Task: estimate the MACE-MPA-0 (machine-learned potential) result for Ba2ZrHfO6 (space group P4/mmm).
Answer: volume 15.1 Å³/atom

Task: estimate the PBEsol result for orthorhombic As7 Ga2 In6 Sb1 (space group Amm2, orthorhombic).
Answer: volume 27.5 Å³/atom